Relaxed structures from a DFT study of N on O's site near the interface of SiO2 on Si3N4

They can include metastable forms and reference structures, such as a clean host or a free molecule. Learned potentials proposed many of the starting structures, and made any amorphous part.

A periodic cell (H22N163O149Si194, charge +1), relaxed in HSE06:
528
Lattice="11.3 11.3 0 -11.3 11.3 0 0.0291 0.0511 25.4063" pbc="T T T"
O -4.991 10.141 0.136
N 1.946 6.615 0.164
Si -4.429 8.621 0.23
O 6.302 10.125 0.171
O -2.264 5.907 0.331
Si 6.804 8.585 0.284
Si -8.098 9.728 0.318
Si 3.227 9.775 0.329
O -0.821 10.596 0.329
N -0.559 7.887 0.391
O 10.393 10.537 0.354
O -2.32 17.197 0.373
N 1.776 17.784 0.356
N -0.612 19.153 0.446
Si -1.658 2.234 0.668
Si -1.666 13.556 0.718
O -0.177 2.9 0.833
N -7.115 8.37 0.811
N 1.661 9.362 0.833
O 4.987 17.237 0.792
O 5.013 5.874 0.91
N 1.656 20.576 0.888
Si 1.143 1.916 1.007
N 4.145 8.408 0.961
O -0.219 14.257 0.962
N -7.514 11.133 1.099
N 3.812 11.177 1.1
Si 1.153 13.335 1.063
Si 6.123 16.121 1.082
Si 3.58 3.736 1.165
Si -5.138 16.055 1.151
N -2.966 3.113 1.26
Si -5.783 10.889 1.296
Si 5.537 10.94 1.304
N -3.003 14.39 1.328
Si 3.478 15.148 1.326
Si -1.247 6.63 1.364
O -8.719 13.792 1.43
Si -1.304 17.898 1.426
N 6.288 12.375 1.602
N -5.008 12.302 1.658
O 2.562 13.852 1.666
N 5.092 14.839 1.723
Si 1.651 6.141 1.798
N -4.661 7.964 1.815
N -2.016 12.172 1.844
N 9.28 12.194 1.848
N -6.17 14.765 1.768
N 0.007 5.545 1.883
N 6.612 7.961 1.882
Si -0.66 11.126 1.89
Si 10.599 11.104 1.896
N -0.101 16.804 2.016
Si 1.518 17.439 1.978
N 2.768 4.896 2.133
Si -3.508 12.878 2.107
Si 7.792 12.93 2.065
N 0.672 0.857 2.221
N 0.695 12.185 2.212
N 2.715 16.273 2.342
N -4.165 5.297 2.404
Si -6.261 8.399 2.368
Si 5.056 8.485 2.475
Si 1.341 9.206 2.538
N -4.164 16.563 2.48
Si 1.297 20.493 2.589
Si 5.54 13.492 2.717
Si -3.221 3.922 2.766
N -0.283 9.76 2.844
N -6.092 10.032 2.807
N 5.249 10.126 2.84
Si -5.757 13.416 2.764
Si -3.873 6.93 2.932
N -2.109 7.096 2.861
H -0.992 9.04 2.931
Si -7.538 10.995 2.893
Si 3.778 11.063 2.896
Si -3.247 15.171 2.85
N -2.149 18.403 2.914
N -0.328 21.061 2.874
N 1.563 7.537 2.968
Si -3.9 18.21 2.991
H -1.031 20.335 2.961
N 1.471 18.845 3.085
Si -0.247 4.641 3.353
N 7.107 13.887 3.388
H 3.587 7.027 3.531
N -8.92 10.18 3.518
N 2.412 10.191 3.496
N -4.203 13.814 3.45
Si -0.308 15.914 3.474
H 3.655 18.146 3.468
N 0.941 3.422 3.616
N -6.996 12.538 3.633
N 4.328 12.607 3.63
N -1.745 3.881 3.67
Si 2.459 4.226 3.703
N -6.878 7.465 3.68
N 0.891 14.723 3.745
Si 0.716 1.703 3.813
N 4.412 7.555 3.76
Si 0.728 12.991 3.827
N -1.79 15.136 3.77
Si 2.391 15.544 3.856
H -1.585 1.812 4.05
H -1.539 13.198 4.114
N -0.816 12.576 4.439
N -0.817 1.313 4.465
Si -1.6 6.709 4.503
Si -1.636 18.011 4.549
N 2.484 5.654 4.588
N -0.083 6 4.556
Si 1.403 6.905 4.623
N -4.447 7.367 4.561
N 6.837 7.373 4.604
N 2.427 16.972 4.735
N -0.128 17.293 4.653
Si 1.353 18.22 4.732
N 3.465 3.516 4.905
N -9.344 12.447 4.896
N 1.986 12.436 4.891
N 3.438 14.832 5.004
N -2.813 5.549 5.082
Si -6.031 7.197 5.149
Si -9.405 10.719 5.103
Si 1.91 10.712 5.089
Si -7.776 13.157 5.092
Si 3.541 13.171 5.11
N -2.853 16.848 5.127
Si 5.261 7.204 5.197
H -3.851 13.747 5.216
H 7.431 13.795 5.182
Si -2.21 4.014 5.407
Si -2.252 15.32 5.485
N 0.342 10.415 5.662
N 0.331 21.711 5.676
N -1.998 7.771 5.816
Si -1.003 11.609 5.774
Si 10.294 11.611 5.783
Si 3.313 4.974 5.878
Si -3.478 6.836 5.896
N 8.09 14.029 5.932
Si -3.501 18.139 5.944
N -2.024 19.069 5.86
N 4.867 5.655 6.013
N -3.213 14.005 5.978
Si 3.321 16.295 5.965
N 4.886 16.961 6.01
N 1.908 7.657 6.136
N -8.217 10.142 6.232
N 3.08 10.133 6.233
N 1.869 18.999 6.216
H -0.347 4.926 6.322
N -2.363 10.678 6.261
N 8.931 10.677 6.268
H -5.743 10.677 6.421
H 5.557 10.665 6.419
H -0.443 16.319 6.392
N -6.218 8.269 6.539
N -1.062 4.268 6.604
N 5.083 8.274 6.573
N -7.125 12.841 6.673
N 4.188 12.829 6.682
N -1.115 15.618 6.679
Si -7.927 8.521 6.79
Si 3.369 8.511 6.775
Si -1.983 9.079 6.869
Si -1.997 20.382 6.898
Si -7.017 11.136 6.967
Si 4.286 11.125 6.969
N -0.561 0.844 7.322
N 2.273 5.142 7.29
N -0.555 12.151 7.311
N -4.27 6.545 7.368
Si 0.371 10.641 7.369
N 2.297 16.474 7.376
Si -5.515 16.564 7.434
Si 5.816 16.566 7.417
N -4.3 17.845 7.407
Si 0.358 21.931 7.383
Si 7.49 13.79 7.524
Si -3.819 13.786 7.561
N 6.081 14.837 7.632
Si 1.837 6.771 7.683
N -3.584 9.15 7.715
N 7.701 9.156 7.737
Si -3.305 10.886 7.737
Si 7.985 10.892 7.74
N -5.227 14.841 7.651
Si 1.847 18.097 7.747
Si -4.949 8.124 7.831
Si 6.335 8.131 7.863
N -0.52 9.281 7.929
N -4.492 12.164 7.913
N 6.808 12.171 7.903
N -0.537 20.578 7.954
N -9.66 11.497 8.138
N 1.644 11.508 8.136
Si -6.612 13.843 8.081
Si 4.694 13.845 8.083
Si -1.021 3.784 8.209
N 0.609 3.146 8.262
N 3.161 7.671 8.295
N 0.601 14.456 8.278
Si -1.032 15.095 8.263
N 3.187 18.994 8.321
Si 0.547 1.486 8.412
Si 0.544 12.793 8.409
N -2.353 2.712 8.481
N -2.359 14.014 8.513
Si 1.978 4.064 8.593
Si 1.973 15.365 8.631
N -7.08 10.844 8.692
N 4.223 10.842 8.695
N 4.889 5.539 8.846
N 4.933 16.841 8.837
N 0.595 6.945 8.892
N -8.018 14.39 8.871
N 3.284 14.39 8.876
N 0.6 18.25 8.945
N -2.41 11.153 9.178
N 8.884 11.157 9.177
Si -5.628 11.666 9.229
Si 5.674 11.668 9.227
Si 0.26 8.595 9.276
Si 0.243 19.9 9.306
Si -6.977 7.012 9.43
Si 4.29 7.016 9.433
N -5.655 8.139 9.447
Si -8.701 10.964 9.431
Si 2.602 10.968 9.428
N -1.063 4.86 9.545
N 5.612 8.143 9.465
Si -1.881 12.75 9.575
Si 9.416 12.755 9.565
N -1.065 16.16 9.604
H -6.03 16.288 9.606
H 5.303 16.282 9.595
N -6.2 13.153 9.701
N 5.106 13.155 9.702
N 1.707 9.541 9.855
N 1.693 20.846 9.867
N -0.205 1.263 9.965
N -0.204 12.562 9.965
H -1.91 4.826 10.092
N 1.733 4.849 10.121
Si 0.26 5.743 10.163
H -1.904 16.116 10.163
N 1.723 16.133 10.163
Si 0.263 17.041 10.208
N -4.821 10.643 10.286
N 6.474 10.641 10.29
Si -7.731 13.595 10.405
Si 3.574 13.594 10.409
Si -3.237 11.172 10.667
Si 8.059 11.174 10.666
N -8.888 12.293 10.659
N 2.416 12.293 10.661
Si -5.413 9.131 10.829
Si 5.872 9.133 10.844
N -0.385 8.671 10.866
N -0.392 19.974 10.9
N 3.872 6.494 11.035
H -2.499 7.038 11.019
N -2.855 12.869 10.965
N 8.448 12.872 10.961
N 3.881 17.791 11.023
H -2.491 18.321 11.035
Si 2.932 5.023 11.331
Si 2.943 16.323 11.345
Si 0.654 0.856 11.366
Si 1.176 9.209 11.45
Si 0.655 12.161 11.367
Si 1.178 20.509 11.465
Si -1.322 7.531 11.746
N -7.632 14.774 11.705
N 3.672 14.773 11.706
N -0.124 6.246 11.806
N -0.116 17.551 11.846
Si -1.325 18.824 11.773
O -4.234 8.743 11.912
O 7.053 8.733 11.922
N -6.809 9.163 11.898
N 4.479 9.162 11.918
N -2.584 10.759 12.226
N 8.705 10.756 12.227
Si -7.523 7.634 12.307
Si 3.764 7.633 12.324
N -10.347 10.677 12.271
N 0.944 10.675 12.261
N 2.038 8.014 12.392
N 2.053 19.319 12.399
Si -2.217 12.474 12.479
Si 9.08 12.47 12.476
N -0.513 1.587 12.589
N -0.514 12.899 12.593
O 2.227 5.408 12.758
O 2.254 16.725 12.776
Si 1.152 6.611 12.912
O 5.595 16.034 12.947
Si 1.17 17.919 12.934
Si -3.851 9.939 12.989
Si 7.441 9.931 12.996
N -5.201 11.059 13.018
N 6.089 11.054 13.027
O -5.722 16.022 13.019
N -1.682 8.152 13.306
Si -6.673 10.234 13.296
Si 4.612 10.239 13.309
Si -6.808 14.814 13.268
Si 4.517 14.828 13.254
N -1.724 19.43 13.327
H -1.115 8.969 13.504
O -8.021 11.113 13.497
O 3.261 11.115 13.506
O 8.029 12.949 13.643
O -3.27 12.954 13.645
O -5.922 13.52 13.597
O 5.396 13.533 13.587
H -1.142 20.23 13.552
N -6.641 7.055 13.752
N 4.627 7.055 13.789
Si -9.58 10.749 13.784
Si 1.698 10.752 13.782
Si -5.291 5.962 13.914
O -3.844 6.75 13.883
Si -4.793 12.445 13.938
Si 6.507 12.445 13.939
Si -5.35 17.243 14.007
O -3.889 18.009 14.004
Si 0.092 1.866 14.138
Si 0.098 13.193 14.14
O 1.129 14.426 14.233
O 1.094 3.119 14.266
O 0.839 6.879 14.495
Si -2.887 7.939 14.505
O 0.846 18.199 14.51
Si -2.916 19.228 14.542
O 3.544 3.697 14.619
N -3.723 9.443 14.639
N 7.556 9.436 14.647
O -10.329 11.892 14.609
O 0.941 11.889 14.608
O 3.578 15.015 14.608
O 1.49 9.435 14.663
O 1.516 20.743 14.681
N -6.441 9.55 14.886
N 4.838 9.558 14.9
O -1.102 2.046 15.19
Si -6.78 7.925 15.239
O -1.08 13.43 15.203
O -5.096 5.172 15.326
Si 4.492 7.941 15.269
Si 2.196 3.297 15.449
Si 1.507 8.031 15.44
Si 2.219 14.624 15.428
O -4.889 11.834 15.453
O 6.401 11.838 15.456
O -5.248 16.465 15.45
Si 1.535 19.338 15.457
Si -5.008 10.198 15.616
Si 6.279 10.203 15.619
O 3.052 18.949 15.832
O 3.021 7.662 15.855
O -2.203 7.767 15.959
O -2.196 19.091 15.982
O -5.671 7.409 16.332
O -8.928 13.196 16.304
O 2.343 13.216 16.279
O 5.589 7.433 16.387
O 1.522 4.393 16.495
O 1.573 15.75 16.453
Si -4.977 5.978 16.716
Si -1.111 1.964 16.79
Si -1.088 13.342 16.808
O -0.799 17.115 16.821
Si -5.013 17.315 16.802
O -0.81 5.829 16.852
O 0.776 8.255 16.858
O 0.815 19.557 16.88
Si -2.023 6.816 17.247
O -5.155 9.998 17.237
O 6.138 9.982 17.233
O 8.708 12.835 17.192
O -2.619 13.09 17.203
Si -2.006 18.097 17.236
O 0.041 0.973 17.319
O 0.006 12.26 17.294
O -3.482 17.403 17.323
Si 0.169 4.669 17.385
O -3.492 6.117 17.355
Si -9.658 12.208 17.414
Si 1.619 12.217 17.387
Si 0.249 16.022 17.39
O -0.773 3.378 17.451
O -9.375 10.594 17.538
O 1.913 10.593 17.483
O -0.629 14.694 17.513
O 5.459 16.425 17.738
O -5.794 16.582 17.997
Si 1.149 9.274 18.07
Si 1.171 20.555 18.117
O 4.644 14.095 18.375
O -6.688 14.17 18.376
Si -5.468 10.818 18.602
Si 5.787 10.765 18.61
Si 7.927 13.072 18.572
Si -3.378 13.191 18.61
O 7.24 14.537 18.616
O -1.662 7.534 18.674
O -0.271 9.734 18.695
O 6.791 11.988 18.745
O -4.485 12.065 18.674
O 2.216 12.867 18.75
Si 5.766 15.208 18.736
O -1.659 18.782 18.677
O -0.269 20.981 18.742
O -6.925 11.523 18.758
O 4.337 11.463 18.752
O -9.078 12.888 18.783
O -4.128 14.623 18.849
O 0.518 5.04 18.913
Si -5.61 15.265 18.887
O 0.597 16.453 18.894
Si 3.786 12.944 19.13
Si -7.504 12.983 19.118
O 1.981 8.392 19.198
O 2.047 19.711 19.212
Si -1.349 8.88 19.547
Si -1.362 20.111 19.57
O -2.284 12.835 19.727
O 8.994 12.755 19.737
O 8.492 9.476 19.844
O -2.765 9.597 19.797
O 5.965 9.801 19.91
O -5.281 9.903 19.931
O 5.698 15.931 20.17
O 3.808 17.891 20.228
O 3.61 6.491 20.338
O -5.949 15.794 20.407
Si 0.606 4.976 20.507
Si 2.318 7.502 20.513
Si 0.721 16.291 20.494
Si 2.472 18.788 20.495
O 3.89 13.412 20.672
O -7.399 13.487 20.677
O 1.813 15.122 20.714
O 1.787 3.875 20.777
Si 7.269 9.775 20.873
Si -3.957 9.869 20.87
O 1.128 6.459 20.954
O -0.67 8.818 21.037
O 1.292 17.751 20.952
Si 4.807 16.921 21.082
O -0.712 20.03 21.067
Si 4.601 5.624 21.246
O -0.733 4.47 21.298
Si 8.871 12.232 21.261
Si -2.36 12.326 21.259
O -0.67 15.86 21.27
Si 2.953 3.125 21.54
O -3.654 11.349 21.513
O 7.582 11.251 21.515
Si 3.103 14.55 21.503
O 10.156 11.333 21.64
O -1.074 11.423 21.598
O 2.793 8.477 21.72
O 2.833 19.786 21.731
O -5.523 6.53 21.975
O 7.055 8.643 22.028
O -4.068 8.72 22.005
O -2.377 13.744 22.046
O 8.818 13.659 22.045
O 3.961 15.848 21.959
Si -0.457 10.032 22.128
O 5.527 6.479 22.193
Si -0.512 21.238 22.158
O 1.123 10.382 22.346
O 3.665 4.593 22.36
O 1.059 21.576 22.398
Si -1.381 3.478 22.455
Si -1.283 14.883 22.452
O -8.812 13.495 22.733
O 2.622 13.77 22.808
Si -4.507 7.401 22.867
O -0.156 2.55 22.953
Si 6.643 7.386 22.977
Si 2.166 9.308 22.958
O -0.051 14.014 23.005
Si 2.143 20.52 22.982
O -3.222 6.482 23.262
O -3.366 17.772 23.308
O -1.194 9.539 23.475
O -1.226 20.729 23.508
Si 1.245 2.599 23.68
O -2.017 4.295 23.689
O 1.181 8.294 23.734
Si 1.378 14.257 23.682
O -2.003 15.682 23.666
O 1.431 15.932 23.758
O 1.236 19.458 23.809
O 1.51 4.229 23.922
Si 2.98 4.885 23.992
O 3.653 17.858 24.011
O -8.117 9.84 24.072
O 3.244 9.827 24.071
Si -2.983 5.369 24.431
N -5.199 7.784 24.386
N 5.933 7.744 24.486
Si -3.013 16.661 24.458
N 3.098 6.48 24.633
Si 2.519 16.817 24.589
H -1.771 13.149 24.744
H 9.498 13.061 24.722
O 1.355 1.524 24.865
O 1.477 13.198 24.905
O 3.813 3.915 24.951
O -4.389 4.784 25.02
Si -6.608 7.172 25.13
Si -1.35 9.292 25.062
O -4.403 16.039 25.058
Si -1.414 20.516 25.094
O 3.341 15.554 25.186
Si 1.074 8.096 25.316
O 8.364 8.768 25.285
O -2.856 8.863 25.324
Si 4.573 7.144 25.368
Si 1.045 19.299 25.401
